DFT results

LAK on r²SCAN geometries predicts that a Ga atom (bonded to 4 O at 1.84 to 1.87 Å) (the 3rd highest in coupling of 3 such) in InGaZnO₄ in the amorphous state (quenched structure 8, no defects) (remark: such values missed their lab check; a learned potential made the glass) has a NQCC C_Q for Ga-71 of -9.0 MHz.
HSE06 on r²SCAN geometries predicts that a Ga atom (bonded to 4 O; 3.94 Å from the defect) at an O vacancy (charge 0; the missing O was bonded to 2 In and 1 Ga; nearest metals In at 1.6 Å, In at 1.8 Å, Ga at 2.2 Å, Ga at 3.6 Å and Ga at 3.7 Å) in amorphous In-Ga oxide (In:Ga = 1:1) (remark: such values missed their lab check; a learned potential made the glass) has a NQCC C_Q for Ga-71 of 7.1 MHz.
r2SCAN meta-GGA predicts that a Ga atom (bonded to 4 O; 3.91 Å from the defect) at an O vacancy holding one H (charge -1; as H on metal; the missing O was bonded to 1 In and 2 Ga; nearest metals In at 1.6 Å, Ga at 1.7 Å, Ga at 2.0 Å, Zn at 3.4 Å and In at 3.8 Å) in amorphous In-Ga-Zn oxide (In:Ga:Zn = 1:2:1) (remark: such values missed their lab check; a learned potential made the glass; metals trap two of the electrons, and in HSE06 such forms are almost never as stable as charge +1) has a NQCC C_Q for Ga-71 of 16.4 MHz and a quadrupolar asymmetry of 0.38.
r2SCAN meta-GGA predicts that a Ga atom (bonded to 5 O at 1.87 to 1.97 Å) in amorphous Ga-Zn oxide (Ga:Zn = 5:1) (defect-free, quenched sample 1) (remark: such values missed their lab check; a learned potential made the glass) has a NQCC C_Q for Ga-71 of -6.9 MHz and a quadrupolar asymmetry of 0.45.